{"compound": "Ti3MoC4", "space_group": "No. 166", "method": "DFT-PBEsol", "phonon-limited resistivity at 300 K [μΩ cm]": 45.9}
{"compound": "ScTi2N3", "space_group": "No. 139", "method": "DFT-r2SCAN", "bulk modulus [GPa]": 261}
{"compound": "Na6BP(PO4)2", "space_group": "No. 44", "method": "an independent-particle absorption spectrum (r2SCAN, shifted to HSE06's gap)", "computed height of the onset of absorption above the band gap [eV]": 0.00, "birefringence at 589 nm": 0.413, "refractive index at 589 nm": 1.83}
{"compound": "Mg3Ta3Au4", "space_group": "No. 123", "method": "DFT-r2SCAN", "formation energy [eV per atom]": -0.37}
{"compound": "TcIrSi3", "space_group": "No. 60", "method": "DFT-PBEsol", "formation energy [eV per atom]": -0.68}
{"compound": "ThRu4As10P2", "space_group": "No. 47", "method": "DFT-r2SCAN", "formation energy [eV per atom]": -0.57}
{"compound": "Rb3KGa4O8", "space_group": "No. 19", "method": "r2SCAN+rVV10", "density [g/cm³]": 4.63, "energy above competing phases [meV/atom]": -1, "cohesive energy [eV/atom]": 4.44}
{"compound": "Ca5PtAu2", "space_group": "No. 55", "method": "DFT-r2SCAN", "density [g/cm³]": 5.99, "energy above competing phases [meV/atom]": 23, "cohesive energy [eV/atom]": 3.62, "states at Fermi level [per eV per atom]": 0.51}
{"compound": "Zn10Ni3O16", "space_group": "C2/m", "system": "(111) surface, no spin", "method": "DFT-r2SCAN", "surface energy [J/m²]": 1.18}
{"compound": "BaLa2S4(100) surface", "space_group": "No. 122", "method": "DFT-r2SCAN", "surface energy [J/m²]": 0.65}
{"compound": "VO", "space_group": "No. 57", "method": "DFT-r2SCAN", "density [g/cm³]": 5.74, "energy above competing phases [meV/atom]": 46, "cohesive energy [eV/atom]": 5.97, "experiment": "VO (Fm-3m): cohesive energy = 1195 kJ/mol (heats of formation); VO (rock-salt, Fm-3m): density = 5.6 g/cm³ (stoichiometric VO1.00 with many lattice vacancies, pycnometry)"}
{"compound": "Y4Se3S", "space_group": "No. 65", "method": "anisotropic Eliashberg theory in r2SCAN", "superconducting temperature by anisotropic Eliashberg theory in r2SCAN, with any correction for spin-orbit coupling [K]": 1.2}